Computed values

Zr$_4$BN$_2$ (space group P2$_1$/m, monoclinic), P atom occupying a N lattice site (P$_{N}$), 1 in 8
functional: r2SCAN
electronic density of states near the Fermi level (within about 0.4 eV): 0.403 states/eV per atom

Y2Pt (space group Pnma), Al substituting for Pt, 1 in 8
functional: r2SCAN
electronic density of states near the Fermi level (within about 0.4 eV): 0.888 states/eV per atom

Ta$_5$TiC$_5$Si (space group Cm, monoclinic)
functional: PBEsol
electronic density of states near the Fermi level (within about 0.4 eV): 0.327 states/eV per atom

CoIrPt$_4$Al$_8$ (space group C2/m, monoclinic)
functional: HSE06
electronic density of states near the Fermi level (within about 0.4 eV): 0.129 states/eV per atom
CoPt$_2$Al$_4$–IrPt$_2$Al$_4$ mixing energy (R-3m endmembers as reference): 3.682 meV per atom

Hf$_3$Zr$_3$CN$_3$ (space group P1, triclinic), neutral Hf vacancy (V$_{Hf}$) (site 3 of 3), 30-atom cell
functional: HLE17
electronic density of states near the Fermi level (within about 0.4 eV): 0.524 states/eV per atom

In$_4$NAs$_3$ (space group Amm2, orthorhombic), neutral In vacancy (V$_{In}$) (next to 2 N), 32-atom cell
functional: LDA
electronic density of states near the Fermi level (within about 0.4 eV): 0.358 states/eV per atom

ordered Hf$_{0.375}$Zr$_{0.5}$Ti$_{0.125}$N (space group Cm, monoclinic), neutral N self-interstitial (N$_{i}$), 48-atom cell
functional: HSE06
electronic density of states near the Fermi level (within about 0.4 eV): 0.265 states/eV per atom

Mg$_2$Sc$_2$Ag$_3$Zn (space group P-4m2, tetragonal)
functional: HSE06
electronic density of states near the Fermi level (within about 0.4 eV): 0.490 states/eV per atom
isotropic shear modulus μ (Hill approximation): 32.42 GPa
aggregate Young's modulus Y (VRH): 84.76 GPa
C$_{11}$: 128.8 GPa
C$_{12}$: 29.10 GPa
C$_{13}$: 61.62 GPa

Mg2Rh5B4 (space group Fmmm)
functional: mBEEF
electronic density of states near the Fermi level (within about 0.4 eV): 0.291 states/eV per atom

TaNi$_6$Zn (space group P-6m2, hexagonal), Al atom occupying a Zn lattice site (Al$_{Zn}$), 1 in 6
functional: HISS
electronic density of states near the Fermi level (within about 0.4 eV): 0.280 states/eV per atom

Ba$_5$Ga$_2$Bi$_5$ (space group C2/m, monoclinic)
functional: PBEsol
electronic density of states near the Fermi level (within about 0.4 eV): 0.419 states/eV per atom
isotropic shear modulus μ (Hill approximation): 15.88 GPa
aggregate Young's modulus Y (VRH): 40.76 GPa
Poisson's ratio ν$_H$ in the Hill approximation: 0.283
v$_L$ (polycrystal): 2.706 km s⁻¹
transverse wave speed c$_T$ in a polycrystalline solid: 1.488 km s⁻¹

Ca$_2$Pd$_2$Cu (space group Immm, orthorhombic), neutral Pd vacancy (V$_{Pd}$), 30-atom cell
functional: r2SCAN+SOC
electronic density of states near the Fermi level (within about 0.4 eV): 0.357 states/eV per atom

La2Rh4GaSn3 (space group C222)
functional: optB88-vdW
electronic density of states near the Fermi level (within about 0.4 eV): 0.717 states/eV per atom

rock-salt ZrC (space group Fm-3m)
functional: r2SCAN
electronic density of states near the Fermi level (within about 0.4 eV): 0.144 states/eV per atom

BaYCuNiO$_5$ (space group P4mm, tetragonal), neutral Y vacancy (V$_{Y}$), 36-atom cell
functional: r2SCAN
electronic density of states near the Fermi level (within about 0.4 eV): 0.332 states/eV per atom

pentaniobium trisilicide (space group Fmmm, orthorhombic), Cr atom occupying a Si lattice site (Cr$_{Si}$) (9-fold site), 1 in 12
functional: r2SCAN
electronic density of states near the Fermi level (within about 0.4 eV): 0.463 states/eV per atom

Mg6YAg4 (space group P-6m2), Ca substituting for Mg (4-fold site), 1 in 18
functional: HSEsol
electronic density of states near the Fermi level (within about 0.4 eV): 0.380 states/eV per atom

Ga$_8$Al$_3$ (space group C2/m, monoclinic), neutral Ga self-interstitial (Ga$_{i}$), 44-atom cell
functional: PBEsol
electronic density of states near the Fermi level (within about 0.4 eV): 0.395 states/eV per atom

MoPd$_2$ (space group I4/mmm, tetragonal)
functional: HISS
electronic density of states near the Fermi level (within about 0.4 eV): 0.554 states/eV per atom

Y2Ir3Zn (space group R-3m)
functional: MGGAC
electronic density of states near the Fermi level (within about 0.4 eV): 0.643 states/eV per atom

Ni3S4 (space group I41/amd), Mn substituting for Ni (4-fold site), 1 in 12
functional: PBEsol
electronic density of states near the Fermi level (within about 0.4 eV): 0.582 states/eV per atom

ZrCoCu$_4$ (space group F-43m, cubic), neutral Co vacancy (V$_{Co}$), 24-atom cell
functional: mTASK
electronic density of states near the Fermi level (within about 0.4 eV): 0.475 states/eV per atom
degree of spin polarisation around E$_F$: -17.77 %
largest on-site spin moment: 2.020 μ_B

LiCa5Zn5Sn (space group Imm2)
functional: SG4
electronic density of states near the Fermi level (within about 0.4 eV): 0.549 states/eV per atom

CaCu$_2$As$_2$ (space group Cmme, orthorhombic), Co atom occupying a Cu lattice site (Co$_{Cu}$) (5-fold site), 1 in 12
functional: HSE06
electronic density of states near the Fermi level (within about 0.4 eV): 0.240 states/eV per atom